bare Al(111) substrate, ordered monolayer of the sulfonic acid C12H26O3S (R-SO3H → RSO3* + ½ H2, R = dodecyl), Γ = 3.63 molecules nm⁻², 1/cell / r²SCAN+rVV10 on rev-vdW-DF2 geometries (remark: not checked against measurements) / substrate work function before coating 4.17 eV
vapor-phase conversion of BBr3 and BCl3 into BBr2Cl and BBrCl2 by exchange of ligands / PBE0-D3(BJ)//ωB97X-D3(BJ) (remark: not checked against measurements) / enthalpy of the singlet transition state for step 1 of 2 relative to the separated reactants at 298 K 50.5 kJ/mol
amorphous In-Ga-Zn-O (In:Ga:Zn = 4:1:1), O atom (bonded to 2 In and 1 Ga; 3.13 Å from the defect) at interstitial H (charge -1; as a hydroxyl; nearest metals In at 2.5 Å, In at 2.7 Å, In at 2.8 Å, In at 3.2 Å and In at 3.3 Å) / LAK on r²SCAN geometries (remark: such values missed their lab check; a learned potential made the glass; metals trap two of the electrons, and in HSE06 such forms are almost never as stable as charge +1; includes a lasting rearrangement of the glass) / ¹⁷O quadrupole coupling C_Q (eQV_zz/h) 4.98 MHz
amorphous In-Ga-Zn-O (In:Ga:Zn = 1:3:2), O vacancy holding one H (charge +1) / r²SCAN (remark: not checked against measurements; a learned potential made the glass; without the cell's charged background, about 0.2 eV higher per unit of positive charge; with the core hole its sign may differ; some sites include a lasting rearrangement of the glass) / mean of 24 per-site averages of the initial-state O 1s XPS binding energy shift for oxygen within 4 Å of the defect, with respect to the same atoms in its absence 0.12 eV / initial-state O 1s ⟨EB(with defect) − EB(without defect)⟩ over the same O atoms within 4 Å of the defect (minimum of 24 sites) -0.18 eV / initial-state O 1s binding energy shift (averaged over O atoms within 4 Å of the defect, relative to the same atoms in the defect-free structure, maximum of 24 sites) 0.30 eV